Calculations on cubic SrPdAu4 in F-43m with HISS+SOC yield an electronic DOS in a window of about ±0.2 eV centered on the Fermi energy of 0.171 states/eV per atom.
Calculations on RhPdZnAl in P4mm (+3% uniaxial strain along [110], other dimensions held) with SOGGA yield an electronic DOS in a window of about ±0.2 eV centered on the Fermi energy of 0.296 states/eV per atom, a ⟨vF⟩ of 6.077 10⁵ m/s, an E_strain of 11.22 meV atom⁻¹ and a σ_uniaxial (tensile > 0) of 8.877 GPa.
Calculations on tetragonal Ta3Nb4 in I4/mmm (-2.4% (001) biaxial strain, out-of-plane dimension fixed) with r2SCAN+SOC yield an electronic DOS in a window of about ±0.2 eV centered on the Fermi energy of 1.348 states/eV per atom, an E_strain of 27.53 meV atom⁻¹ and an average in-plane normal stress (+ tensile, − compressive) of -10.70 GPa.
With PBEsol+SOC, we obtain for cubic Ti4N in Pm-3m an electronic DOS in a window of about ±0.2 eV centered on the Fermi energy of 0.982 states/eV per atom.